Simulation summary

| crystal | space group | case | method | remark | result |
|---|---|---|---|---|---|
| reaction Cu(hfac)(vtms)(g) + 8/3 NH3(g) → Cu(s) + vtms(g) + 3/2 C2H2(g) + 2 CO(g) + 4/3 N2(g) + 6 HF(g) | - | hfac: hexafluoroacetylacetonate, vtms: vinyltrimethylsilane, SiC5H12 | CCSD(T) with measured sublimation enthalpies | - | reaction enthalpy at 298 K 2.44 eV |
| thermal ALD of CuAl2 on Al/Cu-terminated θ-CuAl2(101) from Cu(acac)2, then AlH(CH3)2 | - | doses: 10 Pa for 2 s then 100 Pa for 10 s, with 5 s purges, acac: acetylacetonate | a mean-field microkinetic model on r2SCAN+rVV10//rev-vdW-DF2 (worse than guessing on published processes) | this model missed its lab check; growth from the precursor alone may be false; the precursor already loosens a ligand as it lands; the model has no sink for the precursor's carbon, so any that stays limits growth; saturation is unsure, as dense layers rebuild the surface; the cycles deposit an excess of the co-reactant's metal, with solid Al2O3 favoured; the co-reactant alone keeps depositing its own metal; not yet steady | net Al growth per cycle (400 °C) 120000 atoms/nm²; net Cu growth per cycle (400 °C) 0.13 atoms/nm² |
| bare wurtzite ZnO(10-10) | - | etch step *Zn + *OH + HBr(g) → *Zn-Br + H2O(g) (HBr turning OH into H2O; once the site has reacted with 1 HBr), 1.34 nm² cell | HSE06-D3(BJ)//r2SCAN+rVV10 | not checked against measurements | reaction energy (from the separated reactants to the separated products) -0.56 eV |
| (2×1)-reconstructed Ge(100) surface with each dimer atom capped by a single H | - | etch step (*Ge)2(*GeH)GeF + HF(g) + H2O(g) → (*Ge)2GeF2 + *GeH2 + H2O(g) (HF breaking the Ge-Ge dimer bond, with H2O as the proton's relay), 1.28 nm² supercell | HSE06-D3(BJ)//r2SCAN+rVV10 | r2SCAN+rVV10 missed its lab check on barriers | activation barrier (from the adsorbed state) 1.46 eV |
| amorphous mixed oxide of indium, gallium and zinc in the atomic proportions 1:3:6 | - | Zn atom (bonded to 4 O and 1 H; to 4 O without the defect; 1.84 Å from the defect) at interstitial H (charge -1; as H on metal; nearest metals Zn at 1.6 Å, Zn at 1.8 Å, Zn at 2.6 Å, Ga at 2.9 Å and Ga at 3.4 Å) | HSE06 on r2SCAN geometries | such values missed their lab check; a learned potential made the glass; usually not the lowest form at this charge; includes a lasting rearrangement of the glass | quadrupole coupling C_Q of ⁶⁷Zn 31.8 MHz |
| SiF* → F* + Si* on Pt(111) | - | - | rev-vdW-DF2 | this method missed its lab check; the saddle has no imaginary mode on a rigid slab; the top lies below the separated reactants or products | activation barrier from the adsorbed reactant 2.39 eV |
| alpha-quartz GeO₂ | - | Al_Ge-Hᵢ complex, charge +1, spin 1/2, about C1 symmetry, nucleus: Ge with 4 O at 1.73 to 1.74 Å, 3.56 Å from the atom with the most spin | r2SCAN on HSE06 geometries | HSE06, which gave the structure, may spread the hole too far | quadrupole coupling eQVzz/h of ⁷³Ge -7.72 MHz; net spin on the atom (in its Voronoi cell) -0.002 electrons |
| Ru(acac)3 adsorbed on Ru(0001) precovered with 5.7 CO per nm² | - | 1.59 nm² cell, acac: acetylacetonate | r2SCAN+rVV10//rev-vdW-DF2 | the same calculation in rev-vdW-DF2 missed its lab check on clean surfaces | adsorption energy (negative if bound) -3.67 eV; change in adsorption energy from the clean surface (positive if weaker) 0.13 eV |
| 3C-SiC(001)-2×1:H | - | reaction SiH4(g) + H* → SiH3* + H2(g) (exchange with a surface group; the molecule's Si atom gives one of its own H atoms to the leaving group, and takes the surface's) at a surface Si atom, surface cell area 1.52 nm² | transition-state theory on HSE06-D3(BJ)//r2SCAN+rVV10 | not checked against measurements | log10 of the rate of crossing the barrier in s⁻¹ (from the gas at 1 Torr, per free site, 1100 °C) -2.0; log10 of the rate of crossing the barrier in s⁻¹ (from the gas at 1 Torr, per free site, 1350 °C) -0.7; log10 of the rate of crossing the barrier in s⁻¹ (from the gas at 1 Torr, per free site, 1600 °C) 0.3 |
| gas-phase reaction InF3(py) → InF3 + pyridine | - | py: pyridine | a collision-limit estimate on CCSD(T)//PBE0-D3(BJ) | not checked against measurements | log10 of an upper bound on the high-pressure rate constant in s⁻¹ (200 °C) 0.4; log10 of an upper bound on the high-pressure rate constant in s⁻¹ (300 °C) 3.4; log10 of an upper bound on the high-pressure rate constant in s⁻¹ (400 °C) 5.5 |
| interstitial H in non-crystalline In-Sn oxide of metal ratio In:Sn = 9:1 | - | realization no. 2 of the 153-atom cell | HSE06 (relaxed in HSE06) + transition-state theory with r2SCAN prefactors | a learned potential made the glass; the activation energy is too high, to judge by measurements on In-Ga-Zn oxides | activation energy of the defect's diffusivity (charge +1, 100 to 400 °C) 1.06 eV; log10 of the diffusivity's Arrhenius prefactor in cm²/s (charge +1, 100 to 400 °C) -1.6 |
| nitrogen on the oxygen site near the interface of a-Al₂O₃ on a-InGa₃Zn₂O₈ | - | site with 2 Ga and 2 Zn neighbors in amorphous InGa₃Zn₂O₈, 2.5 Å away from interface 1 | HSE | one site in one model; a metastable level; the glass itself may hold the carrier; includes a wider rearrangement of the stack; this method missed its lab check | transition level above valence band of amorphous InGa3Zn2O8 (+1/0) 2.01 eV; transition level below conduction band of amorphous InGa3Zn2O8 (+1/0) 0.85 eV; transition level above valence band of amorphous Al2O3 (+1/0) 1.76 eV; transition level below conduction band of amorphous Al2O3 (+1/0) 3.68 eV |
| amorphous In-Ga oxide (In:Ga = 2:1) | - | In atom (bonded to 6 O; to 5 O without the defect; 3.66 Å from the defect) at an O vacancy (charge +2; the missing O was bonded to 3 In and 1 Ga; nearest metals In at 2.3 Å, Ga at 2.4 Å, In at 2.5 Å, In at 3.2 Å and Ga at 3.5 Å) | LAK on r2SCAN geometries | such values missed their lab check, which had only other elements; a learned potential made the glass | quadrupole coupling C_Q of ¹¹⁵In 171 MHz |
| a single In adatom at a B step (with a triangular microfacet) of Hf(0001) | - | - | GGA-PBEsol | - | energy at the step's foot relative to the terrace -0.567 eV |
| cubic Y2O3 | Ia-3 | Ca on Y's site next to Si on Y's site, charge -1, spin 1/2, on the Y site with 6 O at a mean 2.28 Å and the Y site with 6 O at a mean 2.28 Å, about C1 symmetry, nucleus: Y with 6 O at 2.22 to 2.68 Å, 3.89 Å from the atom with the most spin | HSE | hardly checked against measurements for such a metal; this charge is never the stable one; the orbital term is left out, and may be large; the isotropic part lacks core polarization | isotropic ⁸⁹Y hyperfine coupling a -62.7 MHz; axial ⁸⁹Y hyperfine coupling b (A∥ = a + 2b) -5.03 MHz |
| luzonite Ga₀.₇₅Al₀.₂₅As | P-43m, cubic | point defect Au_Al, ordered alloy | r2SCAN with HSE06 band edges | - | lowest stable charge -2 e |